Calculated properties

PET-OMat-S (machine-learned potential) gives Zr3MoV2Si3 (Amm2) a shear modulus (Hill average) of 80.57 GPa, a Young's modulus (Hill average) of 206.1 GPa, a highest zone-centre vibration of the computed cell of 415.5 cm⁻¹, a Poisson's ratio (Hill average) of 0.279, a longitudinal speed of sound in a polycrystal of 6.528 km/s and a transverse speed of sound in a polycrystal of 3.616 km/s.
MACE-MPA-0 (machine-learned potential) predicts that LaZnAl (C2/m) has a shear modulus (Hill average) of 28.68 GPa, a Young's modulus (Hill average) of 73.00 GPa, a Poisson's ratio (Hill average) of 0.273, a longitudinal speed of sound in a polycrystal of 4.103 km/s, a transverse speed of sound in a polycrystal of 2.294 km/s and an elastic Debye temperature of 265.5 K.
PET-OMat-S (machine-learned potential) predicts that Rb₂Cu₂Mn₂TeS₃ (C2) (remark: not the ground state) has a shear modulus (Hill average) of 11.49 GPa, a Young's modulus (Hill average) of 30.11 GPa, a highest zone-centre vibration of the computed cell of 269.3 cm⁻¹, an energy of mixing from RbCuMnTe2 and RbCuMnS2 in the I-4m2 structure of 14.70 meV/atom, a Poisson's ratio (Hill average) of 0.310 and a longitudinal speed of sound in a polycrystal of 3.113 km/s.
MACE-MPA-0 (machine-learned potential) gives Ni7LiCu4 (Pmm2) a shear modulus (Hill average) of 63.01 GPa, a Young's modulus (Hill average) of 165.1 GPa, a highest zone-centre vibration of the computed cell of 431.3 cm⁻¹, an energy of mixing from Ni7Cu5 and Ni7Li5 in the Pmm2 structure of -8.902 meV/atom, a Poisson's ratio (Hill average) of 0.310 and a longitudinal speed of sound in a polycrystal of 5.286 km/s.
PET-OMat-S (machine-learned potential) predicts that LaAu₃Ge (Cm) has a shear modulus (Hill average) of 16.51 GPa, a Young's modulus (Hill average) of 46.55 GPa, a Poisson's ratio (Hill average) of 0.410, a longitudinal speed of sound in a polycrystal of 2.984 km/s, a transverse speed of sound in a polycrystal of 1.166 km/s and an elastic Debye temperature of 140.5 K.
GAM gives MgHg3SeTe3 (Pmm2) a shear modulus (Hill average) of 12.36 GPa, a Young's modulus (Hill average) of 32.46 GPa, a highest zone-centre vibration of the computed cell of 218.1 cm⁻¹, a Poisson's ratio (Hill average) of 0.313, a longitudinal speed of sound in a polycrystal of 2.705 km/s and a transverse speed of sound in a polycrystal of 1.412 km/s.
PET-OMat-S (machine-learned potential) gives YU₃Bi₄ (Pm-3m) a shear modulus (Hill average) of 23.01 GPa, a Young's modulus (Hill average) of 60.75 GPa, a highest zone-centre vibration of the computed cell of 136.2 cm⁻¹, an energy of mixing from UBi and YBi in the Fm-3m structure of 10.42 meV/atom and a Poisson's ratio (Hill average) of 0.320.
EAM (force field) predicts that NiPd4Ag3 (Fmmm) has a shear modulus (Hill average) of 40.56 GPa, a Young's modulus (Hill average) of 112.0 GPa, a highest zone-centre vibration of the computed cell of 208.7 cm⁻¹, an energy of mixing from Pd5Ag3 and Ni5Ag3 in the Fmmm structure of 1.058 meV/atom, a Poisson's ratio (Hill average) of 0.381 and a longitudinal speed of sound in a polycrystal of 4.355 km/s.
GFN1-xTB (tight binding) predicts that B₃N₂As (R32) (remark: doubtful: it relaxed to a cell whose proportions differ from the given one's by over 8%) has a shear modulus (Hill average) of 40.53 GPa, a Young's modulus (Hill average) of 102.9 GPa, an elastic constant C11 of 349.0 GPa and an elastic constant C12 of 69.90 GPa.
MACE-MPA-0 (machine-learned potential) gives Ba₂Pt₆AlP (R-3m) a shear modulus (Hill average) of 32.46 GPa, a Young's modulus (Hill average) of 88.00 GPa, an elastic constant C11 of 154.8 GPa, an elastic constant C12 of 80.14 GPa, an elastic constant C13 of 79.61 GPa and an elastic constant C33 of 130.1 GPa.
r2SCAN predicts that B1 calcium selenide has a shear modulus (Hill average) of 36.13 GPa, a Young's modulus (Hill average) of 88.05 GPa, an elastic constant C11 of 116.8 GPa, an elastic constant C12 of 19.79 GPa, an elastic constant C44 of 29.63 GPa and a Poisson's ratio (Hill average) of 0.218.
SevenNet-l3i5 (machine-learned potential) gives InBiS₂ (C2/m) a shear modulus (Hill average) of 12.45 GPa, a Young's modulus (Hill average) of 34.52 GPa, a Poisson's ratio (Hill average) of 0.386, a longitudinal speed of sound in a polycrystal of 3.327 km/s, a transverse speed of sound in a polycrystal of 1.433 km/s and an elastic Debye temperature of 161.6 K.
PET-OMat-S (machine-learned potential) gives Hf₄ZnGa (P4/mcc) a shear modulus (Hill average) of 45.94 GPa, a Young's modulus (Hill average) of 120.9 GPa, an elastic constant C11 of 167.6 GPa, an elastic constant C12 of 65.04 GPa, an elastic constant C13 of 92.65 GPa and an elastic constant C33 of 147.8 GPa.
PBEsol predicts that Y2NiZnO6 (R-3) has a shear modulus (Hill average) of 49.96 GPa, a Young's modulus (Hill average) of 135.8 GPa, an elastic constant C11 of 277.4 GPa, an elastic constant C12 of 150.7 GPa and an elastic constant C13 of 94.74 GPa.
Stillinger-Weber (force field) gives CdHg₆SeTe₆ (Imm2) a shear modulus (Hill average) of 15.80 GPa, a Young's modulus (Hill average) of 42.30 GPa, a Poisson's ratio (Hill average) of 0.338, a longitudinal speed of sound in a polycrystal of 2.879 km/s, a transverse speed of sound in a polycrystal of 1.423 km/s and an elastic Debye temperature of 148.5 K.
PET-MAD-S 1.6 (machine-learned potential) predicts that Al₃Ga₂NP₄ (Imm2) has a shear modulus (Hill average) of 57.86 GPa, a Young's modulus (Hill average) of 143.2 GPa, a highest zone-centre vibration of the computed cell of 572.2 cm⁻¹, an energy of mixing from Ga5NP4 and Al5NP4 in the Imm2 structure of 24.47 meV/atom, a Poisson's ratio (Hill average) of 0.238 and a Vickers hardness (empirical estimate) of 8.736 GPa.
SevenNet-l3i5 (machine-learned potential) gives Ba₃Be₃As₂PH₃ (R3) a shear modulus (Hill average) of 28.51 GPa, a Young's modulus (Hill average) of 73.99 GPa, a highest zone-centre vibration of the computed cell of 1390 cm⁻¹, an energy of mixing from BaBePH and BaBeAsH in the P3m1 structure of -0.978 meV/atom, a Poisson's ratio (Hill average) of 0.298 and a longitudinal speed of sound in a polycrystal of 4.640 km/s.
PBEsol gives Y2Sc4InGaC2 (I4/mmm) (remark: doubtful: differences from other cells or methods may come from unequal k-meshes, smearings or other settings) a shear modulus (Hill average) of 78.39 GPa and a Young's modulus (Hill average) of 185.5 GPa.
PET-OMat-S (machine-learned potential) gives Cd2Zn4STe5 (Cm) a shear modulus (Hill average) of 18.88 GPa, a Young's modulus (Hill average) of 49.22 GPa, a Poisson's ratio (Hill average) of 0.303, a longitudinal speed of sound in a polycrystal of 3.541 km/s, a transverse speed of sound in a polycrystal of 1.882 km/s and an elastic Debye temperature of 201.5 K.
PET-OMAD-S (machine-learned potential) predicts that Mg₄Pd₂GaAl (P-6m2) has a shear modulus (Hill average) of 39.86 GPa, a Young's modulus (Hill average) of 102.1 GPa, an elastic constant C11 of 148.4 GPa, an elastic constant C12 of 72.99 GPa, an elastic constant C13 of 38.13 GPa and an elastic constant C33 of 118.1 GPa.
MACE-MPA-0 (machine-learned potential) predicts that Ta₂V (P4/mmm) has a shear modulus (Hill average) of 37.69 GPa, a Young's modulus (Hill average) of 106.0 GPa, an elastic constant C11 of 255.0 GPa, an elastic constant C12 of 155.5 GPa, an elastic constant C13 of 149.4 GPa and an elastic constant C33 of 270.9 GPa.
PET-MAD-S 1.6 (machine-learned potential) predicts that Ta2WMo5N8 (P3m1) has a shear modulus (Hill average) of 165.1 GPa, a Young's modulus (Hill average) of 410.9 GPa, an elastic constant C11 of 458.4 GPa, an elastic constant C12 of 177.4 GPa, an elastic constant C13 of 144.7 GPa and an elastic constant C33 of 565.3 GPa.
PET-OMat-S+D3(BJ) (machine-learned potential) predicts that SrSi7P10 (P1) has a shear modulus (Hill average) of 38.67 GPa, a Young's modulus (Hill average) of 94.66 GPa and a Poisson's ratio (Hill average) of 0.224.
PET-OMat-S (machine-learned potential) gives Na₂Sb₂Se₃S (Pm) a shear modulus (Hill average) of 19.03 GPa, a Young's modulus (Hill average) of 47.77 GPa, a highest zone-centre vibration of the computed cell of 210.7 cm⁻¹, an energy of mixing from NaSbSe2 and NaSbS2 in the R-3m structure of 4.263 meV/atom, a Poisson's ratio (Hill average) of 0.255 and a longitudinal speed of sound in a polycrystal of 3.584 km/s.
SevenNet-l3i5 (machine-learned potential) gives Pd₈AuZn₂ (C2/m) a shear modulus (Hill average) of 37.46 GPa, a Young's modulus (Hill average) of 103.9 GPa, a Poisson's ratio (Hill average) of 0.386, a longitudinal speed of sound in a polycrystal of 4.183 km/s, a transverse speed of sound in a polycrystal of 1.802 km/s and an elastic Debye temperature of 243.5 K.
MACE-MPA-0 (machine-learned potential) gives Nb₃WMo₈ (Immm) a shear modulus (Hill average) of 110.9 GPa, a Young's modulus (Hill average) of 296.2 GPa, a Poisson's ratio (Hill average) of 0.336, a longitudinal speed of sound in a polycrystal of 6.545 km/s, a transverse speed of sound in a polycrystal of 3.254 km/s and an elastic Debye temperature of 429.2 K.
PET-MAD-S 1.6 (machine-learned potential) predicts that SrCa₂Cu₉ (C2/m) has a shear modulus (Hill average) of 26.83 GPa, a Young's modulus (Hill average) of 71.49 GPa, a Poisson's ratio (Hill average) of 0.332, a longitudinal speed of sound in a polycrystal of 4.115 km/s, a transverse speed of sound in a polycrystal of 2.063 km/s and an elastic Debye temperature of 272.1 K.
MACE-MPA-0 (machine-learned potential) predicts that BaSr₂Au₃Zn₆Ga₃ (Fmm2) has a shear modulus (Hill average) of 18.31 GPa, a Young's modulus (Hill average) of 49.03 GPa, a highest zone-centre vibration of the computed cell of 157.0 cm⁻¹, a Poisson's ratio (Hill average) of 0.339, a longitudinal speed of sound in a polycrystal of 3.159 km/s and a transverse speed of sound in a polycrystal of 1.559 km/s.
MACE-MPA-0 (machine-learned potential) gives CoNiCuAl₃ (P4mm) a shear modulus (Hill average) of 70.61 GPa, a Young's modulus (Hill average) of 184.9 GPa, an elastic constant C11 of 220.2 GPa, an elastic constant C12 of 132.3 GPa, an elastic constant C13 of 138.8 GPa and an elastic constant C33 of 197.5 GPa.
EAM (force field) gives Fe₁₂CoNiPt₂ (I4/mmm) a shear modulus (Hill average) of 81.91 GPa, a Young's modulus (Hill average) of 216.3 GPa, a highest zone-centre vibration of the computed cell of 322.8 cm⁻¹, an energy of mixing from Fe6CoPt and Fe6NiPt in the P4/mmm structure of 0.001 meV/atom, a Poisson's ratio (Hill average) of 0.320 and a longitudinal speed of sound in a polycrystal of 5.402 km/s.
SevenNet-l3i5 (machine-learned potential) predicts that Pt3TiNi2Al9 (R3) has a shear modulus (Hill average) of 37.57 GPa, a Young's modulus (Hill average) of 102.2 GPa, a highest zone-centre vibration of the computed cell of 372.6 cm⁻¹, an energy of mixing from PtNiAl3 and PtTiAl3 in the P3m1 structure of 24.82 meV/atom, a Poisson's ratio (Hill average) of 0.361 and a longitudinal speed of sound in a polycrystal of 4.977 km/s.
SevenNet-0 (machine-learned potential) gives MnPt₄Co₄ (I4/mmm) a shear modulus (Hill average) of 53.48 GPa, a Young's modulus (Hill average) of 146.6 GPa, an elastic constant C11 of 301.5 GPa, an elastic constant C12 of 114.6 GPa, an elastic constant C13 of 159.7 GPa and an elastic constant C33 of 227.0 GPa.